DFT results

Within MACE-MPA-0 (machine-learned potential), CaMgSiCO6 [R3] (remark: doubtful: the cell and its end members may not have kept one structure) is found to have an energy of mixing from CaMgC2O6 and CaMgSi2O6 in the R-3 structure of 119.8 meV/atom.